Computed values

r²SCAN run on AgPtScO4 (No. 74) finished: electron effective mass along b = 0.74 m_0, electron effective mass m_e* along the a direction = 0.92 m_0, electron m* (∥ c) = 0.99 m_0
r²SCAN run on BaLa2(Te3O8)(TeO3)2 (No. 15) finished: electron effective mass along b = 1.9 m_0, m_e* (6° from c*) = 7.4 m_0, m_e* at 6° from a = 17 m_0
r²SCAN run on LiTaF6 (lithium hexafluorotantalate) (No. 148) finished: effective mass of conduction electrons within the a–b plane = 33 m_0, electron m* (∥ c) = 23 m_0
r²SCAN run on RaPdO3 (No. 194) finished: effective mass of conduction electrons within the a–b plane = 2.0 m_0, electron m* (∥ c) = 0.72 m_0
r2SCAN+rVV10 run on RbSrBrCl2 (P4/mbm) finished: effective mass of conduction electrons within the a–b plane = 0.41 m_0, electron m* (∥ c) = 0.43 m_0
r²SCAN run on CuTaF6 (No. 148) finished: effective mass of conduction electrons within the a–b plane = 5.7 m_0, electron m* (∥ c) = 9.3 m_0
r2SCAN+rVV10 run on NaTlMgCl6 (No. 163) finished: effective mass of conduction electrons within the a–b plane = 1.2 m_0, electron m* (∥ c) = 2.1 m_0
r2SCAN+U run on LaSmCr2O8 (No. 119) finished: effective mass of conduction electrons within the a–b plane = 36 m_0, electron m* (∥ c) = 1.5 m_0
r2SCAN+rVV10 run on C16H12BF4FeNO2 (No. 2) finished: effective mass m_n* for electrons 8° away from [1−10] = 18 m_0, m_e* (12° from c*) = 39 m_0
r2SCAN+rVV10 run on KIF (No. 139) finished: effective mass of conduction electrons within the a–b plane = 1.6 m_0, electron m* (∥ c) = 0.54 m_0
r²SCAN run on Lu6Ge4O17 (No. 13) finished: electron effective mass at 15° from the normal to the bc plane = 0.41 m_0, electron effective mass along b = 0.42 m_0, electron mass 15° off the c-axis = 0.46 m_0
r2SCAN+rVV10 run on PtGeO4 (No. 12) finished: electron mass 4° off the c-axis = 0.37 m_0, electron effective mass along b = 0.89 m_0, electron effective mass at 4° from the normal to the bc plane = 2.2 m_0
r²SCAN run on CaSbF5 (C2/c) finished: electron m* (∥ c) = 0.63 m_0, electron effective mass along b = 4.3 m_0
r2SCAN+rVV10 run on KAgNpTe3 (Cmcm) finished: electron effective mass m_e* along the a direction = 2.5 m_0, electron effective mass along b = 8.8 m_0, electron m* (∥ c) = 10 m_0
r²SCAN run on Ti2Pd2SnGe (No. 6) finished: electron effective mass along b = 1.1 m_0, effective mass m_n* for electrons 6° away from [101] = 1.1 m_0, effective mass m_n* for electrons 6° away from [10−1] = 1.1 m_0
r²SCAN run on AgF2 (silver difluoride) (No. 140) finished: effective mass of conduction electrons within the a–b plane = 2.6 m_0, electron m* (∥ c) = 0.70 m_0